Calculations on Al (111) deposited on V2C (110) with r²SCAN+rVV10 yield a work of separation of 4.31 J/m², a shortest distance across of 2.53 Å and a contact potential of 0.219 eV.
With r²SCAN+rVV10, we obtain for C2/m Gd3BiO3(100) on F-43m GaAs(110) a work of separation of 1.20 J/m², a shortest distance across of 1.98 Å and an interface dipole of -1.27 eV.